We ran ωB97M-V//r2SCAN+rVV10 on the reaction HfCl* + F* + HCl(g) → HfCl2* + HF(g) at the added Hf atom (originally bonded to 6 F) on HfF4(100) with one added HfF4 unit (1.52 nm² cell) (remark: not checked against measurements) and found that its reaction energy of the ligand's uptake is 0.23 eV.
We ran HSE06-D3(BJ)//r2SCAN+rVV10 on the reaction Al(OCH3)2* + F* + Si(CH3)3(OCH3)(g) → Al(OCH3)3* + SiF(CH3)3(g) at a top Al atom (originally bonded to 2 O and 2 F) on amorphous Al₂O₃ surface with an F coverage of 7.2 nm⁻² (A = 1.11 nm² per surface cell) (remark: not checked against measurements; a state may be metastable; one patch of a glass that a learned potential made; the surface is metastable, as it has a lower form) and found that its reaction energy of the ligand's uptake is 0.36 eV.
We ran rev-vdW-DF2//r2SCAN+rVV10 on the reaction Cu* + PMe3(g) → Cu(PMe3)* at a top Cu atom (originally bonded to 4 Cl) on (001) surface of CuCl₂ (A = 1.67 nm² per surface cell) (remark: not checked against measurements; a lower magnetic state may exist; a state may be metastable; its electronic state is in doubt) and found that its reaction energy of the ligand's uptake is -1.29 eV.
We ran r2SCAN+rVV10 on the reaction AlI* + F* + HI(g) → AlI2* + HF(g) at the added Al atom (originally bonded to 5 F) on α-AlF₃(011̄2) plus one AlF₃ unit (A = 1.92 nm² per surface cell) (remark: not checked against measurements; a state may be metastable) and found that its reaction energy of the ligand's uptake is 0.63 eV.
We ran RPBE//r2SCAN+rVV10 on the reaction Zr* + F* + Hhfac(g) → Zr(hfac)* + HF(g) at a top Zr atom (originally bonded to 6 F) on non-crystalline ZrF₄ (A = 1.39 nm² per surface cell) (remark: not checked against measurements; one site of one small amorphous model) and found that its reaction energy of the ligand's uptake is 0.64 eV.
When the reaction Zr(NMe2)3* + F* + HNMe2(g) → Zr(NMe2)4* + HF(g) at a top Zr atom (originally bonded to already come out onto the surface, 6.4 Å from its site, and has 6 F) on F-terminated m-ZrO₂(1̄11) (18.0 F nm⁻²) (reconstructed surface, 1.33 nm² cell) is calculated with HSE06-D3(BJ)//r2SCAN+rVV10 (remark: not checked against measurements; a state may be metastable; includes a rearrangement of the surface; the surface has many rebuilt forms, and lower ones may exist; the surface is metastable, as it has a lower form), the reaction energy of the ligand's uptake is 0.79 eV.
When the reaction Hf(HCOO)* + F* + HCOOH(g) → Hf(HCOO)2* + HF(g) at a top Hf atom (originally bonded to 5 F and 1 O) on amorphous HfO₂ surface with an F coverage of 6.7 nm⁻² (A = 1.19 nm² per surface cell) is calculated with HSE06-D3(BJ)//r2SCAN+rVV10 (remark: not checked against measurements; one patch of a glass that a learned potential made; the surface is metastable, as it has a lower form), the reaction energy of the ligand's uptake is -0.61 eV.
When the reaction Hf(acac)* + F* + Sn(acac)2(g) → Hf(acac)2* + SnF(acac)(g) at a top Hf atom (originally bonded to 6 F) on non-crystalline HfF₄ (A = 1.39 nm² per surface cell) is calculated with HSE06-D3(BJ)//r2SCAN+rVV10 (remark: not checked against measurements; a state may be metastable; one site of one small amorphous model), the reaction energy of the ligand's uptake is -0.45 eV.